Simulation summary

compound & space group & theory & cell volume per atom [Å³ per atom] \\
\hline
Rb3TeF8 & I-42m & r2SCAN & 17.8 \\